DFT results

Within r²SCAN+rVV10, the etch step (*O)3SiCl + HCl(g) + H2O(g) → (*O)2SiCl2 + *OH + H2O(g) (HCl breaking the Si-O back bond, with H2O as the proton's relay) on amorphous SiO2 surface bearing 4.1 OH per square nanometer (four-coordinate Si site, Si-O = 1.60/1.62/1.64 Å and Si-Cl = 2.04 Å in the initial state, 1.64 Å bond dissociates, 1.45 nm² periodic cell) (remark: not checked against measurements; one patch of a glass that a learned potential made; one site of one small amorphous model; the reference surface relaxed to a lower form; the surface is metastable, as it has a lower form) is found to have a co-adsorption energy of the two reactant molecules (negative if bound) of -1.14 eV, a net energy change from isolated reactants to isolated products of -0.89 eV, a rxn energy (sep. reactants → sep. products, best site found) of -0.95 eV, a ΔE (separated reactants → adsorbed products) of -1.73 eV and an E_des of the gaseous product of 0.84 eV.